Simulation summary

r2SCAN gives Co interstitial in a-HfAl2O5 (in the 0 charge state, mean over the most stable site of each cell) (remark: this method missed its lab check; a learned potential made the glass) a distance from Co to its nearest atom of 1.98 Å.
r2SCAN predicts that Ru diffusion along the coincidence interface of Cu(111) with Ta-terminated WC-type TaN(0001) (lattices matched 4:3 by surface cells, in-plane rotation 30°, TaN lattice strained to fit by -0.6% and -0.6%) (remark: this method missed its lab check; an idealized interface; may depend on the cell's width) has an energy of the pair of substitutional Ru and a vacancy on Cu sites above the most stable state of Ru there of 0.60 eV.
PBEsol predicts that monoclinic P21/c Hf0.25Zr0.75O2 with 12.5% cation-site Ga doping and 3.12% of O sites vacant for charge compensation (cell and ions relaxed to zero stress, single Zr21Hf7Ga4O62 SQS cell) has a mean static permittivity (at fixed strain) of 19.2, a lowest principal static permittivity (at fixed strain) of 16.8, a middle principal static permittivity (at fixed strain) of 19.5 and a highest principal static permittivity (at fixed strain) of 21.4.
r2SCAN gives an In dangling bond (backed by two P and one O) with added F near the interface of Al2O3 on In-terminated InP(001) (0.3 Å into the InP from interface 2, the lower cation-terminated (001) face of InP against Al2O3) (remark: one site in one model; the defect moves or rebonds away from this site; the site was built around H, so may be tight; a lower structure may be missing; the passivant also bonds to other atoms; not checked against measurements) a binding energy (positive if bound) relative to interstitial F 9.1 Å into the InP (Fermi level at the VBM of InP) of 1.45 eV, a binding energy (positive if bound) relative to interstitial F 9.1 Å into the InP (Fermi level at mid-gap of InP) of 1.45 eV and a binding energy (positive if bound) relative to interstitial F 9.1 Å into the InP (Fermi level at the CBM of InP) of 1.45 eV.
HSE06 on r2SCAN geometries gives an O atom (bonded to 3 In and 1 Ga; to 2 In and 1 Ga without the defect; 3.37 Å from the defect) at an O vacancy with one H 3.7 Å away (charge -1; as H on metal; the missing O was bonded to 1 In, 1 Ga and 1 Zn; the metals nearest to the vacant site are In at 2.2 Å, In at 2.6 Å, Ga at 3.3 Å, Zn at 3.6 Å and Ga at 3.8 Å) in amorphous In-Ga-Zn oxide (In:Ga:Zn = 2:1:1) (remark: such values missed their lab check; a learned potential made the glass; it may ionize in a larger cell; metals trap two of the electrons, and in HSE06 such forms are almost never as stable as charge +1; includes a lasting rearrangement of the glass) a quadrupole coupling C_Q of ¹⁷O of -3.51 MHz.
HSE06 gives interstitial N next to interstitial N in wurtzite AlN in P63mc (charge +1, spin 1/2, about C1 symmetry, nucleus: Al with 4 N at 1.87 to 1.88 Å, 2.76 Å from the atom with the most spin) (remark: the isotropic part lacks core polarization) an isotropic ²⁷Al hyperfine coupling a of 28.6 MHz and an axial ²⁷Al hyperfine coupling b (A∥ = a + 2b) of 2.75 MHz.
HSE06 on r2SCAN geometries gives an In atom (bonded to 6 O; 2.70 Å from the defect) at interstitial H (charge -1; as a hydroxyl; nearest metals In at 2.7 Å, In at 2.7 Å, In at 2.7 Å, In at 2.8 Å and Ga at 3.1 Å) in a-InGaZnO (In:Ga:Zn = 3:1:1) (remark: such values missed their lab check, which had only other elements; a learned potential made the glass; metals trap two of the electrons, and in HSE06 such forms are almost never as stable as charge +1; includes a lasting rearrangement of the glass) a quadrupole coupling C_Q of ¹¹⁵In of 147 MHz.
r2SCAN predicts that a Ga atom (bonded to 4 O; 3.26 Å from the defect) at an O vacancy holding two H (charge 0; as two H on metals; the missing O was bonded to 2 In, 1 Ga and 1 Zn; nearest metals Zn at 1.7 Å, Ga at 2.0 Å, In at 2.8 Å, In at 2.8 Å and In at 3.2 Å) in a-InGaZnO (In:Ga:Zn = 3:2:1) (remark: such values missed their lab check; a learned potential made the glass; includes a lasting rearrangement of the glass) has a quadrupole coupling C_Q of ⁷¹Ga of -19.4 MHz and a field-gradient asymmetry η of 0.54.
HISS gives interstitial O in amorphous InGaZnO4 (at a site where it rests at charge 0 as a peroxide ion, with O bonded to Ga at 2.04 Å, Zn at 2.16 Å, In at 2.27 Å, and O bonded to Ga at 2.06 Å, Ga at 2.15 Å, In at 2.42 Å) (remark: a learned potential made the glass; not checked against measurements, and a related check on crystals missed; a single hole may be bound too weakly; one site in one model; includes a lasting rearrangement of the glass; a lower form of another sort isn't counted) a transition level below conduction band (-1/-2) of 1.93 eV and a transition level above valence band (-1/-2) of 1.56 eV.
HSE06 on r2SCAN geometries predicts that BP (space group F-43m) doped with 6.7×10²⁰ cm⁻³ Te occupying 1.56% of the P sublattice (neutral dopants arranged periodically, fixed undoped r2SCAN cell, without spin-orbit interaction) (remark: not checked against measurements) has a dopant scattering potential for electrons (rms matrix element times cell volume, between states 0.69 Å⁻¹ apart and 0.04 eV from the band edge) of 27 eV Å³.
HSE06 on r2SCAN geometries gives a Zn atom (bonded to 4 O; 3.88 Å from the defect) at an O vacancy (charge 0; the missing O was bonded to 1 Ga and 2 Zn; nearest metals Zn at 1.6 Å, Zn at 1.6 Å, Ga at 2.4 Å, Zn at 2.7 Å and Zn at 2.8 Å) in gallium zinc oxide (amorphous, 1 Ga per 5 Zn) (remark: such values missed their lab check; a learned potential made the glass) a quadrupole coupling C_Q of ⁶⁷Zn of -13.2 MHz.
r2SCAN on r2SCAN+rVV10 geometries gives an unsupported w-ZnO(0001) film (P6_3mc, 7 cation layers) (2×2 cell (36 Å²), OH⁻ on the +P face and H⁺ on the −P face, 2 each, 1 Mg-for-Zn substitution(s) in the outermost cation layer at the −P surface) (remark: not checked against measurements; sensitive to the arrangement of H) a change on doping in the vacuum-level step (polarization's positive face minus polarization's negative face) of 0.09 eV.
TASK predicts that a Ga dangling bond (backed by three N) with Si in place of the Ga near the interface of SiO2 on GaN(1-100) (0.6 Å into the GaN from interface 1) (remark: one site in one model; the same calculation in HSE06 missed its lab check) has a transition level above valence band of GaN (+2/+1) of 1.19 eV and a transition level above valence band of GaN (+1/0) of 2.68 eV.
r2SCAN+rVV10 predicts that the band of the Mo-O stretch of O bonded to Mo and Si (mixed with the Si-O stretch of O bonded to Mo and Si; one mode per cell) at the reacting site before the step O-MoCl4* + SiH4 → O-MoHCl3* + SiH3Cl (earlier: MoCl5 binds at O-H and loses Cl as HCl) on α-cristobalite SiO2(101) with 4.9 single silanols per nm² (1.6 nm² cell) has a mean length of the stretching bonds of 1.791 Å, a Cartesian force constant between the bond's two atoms (along the bond) of 28.7 eV/Å² and a share of the named motion in the band of 40 %.
binary-encounter-Bethe (BEB) theory on G0W0 levels//ωB97X-D3(BJ) gives gaseous GaBr3(thf) (name: tribromo(tetrahydrofuran)gallium) (remark: not checked against measurements) an electron energy at the peak of the ionization cross section of 70 eV.
PBEsol predicts that La at the Σ5 (210)[001] symmetric tilt grain boundary in bcc Mo (one solute atom per 0.89 nm²) (remark: only its sign in r2SCAN was checked against measurements) has a Rice-Wang change in the work of separation per solute atom (negative if embrittling) (solute left where the cleavage finds it) of -1.83 eV.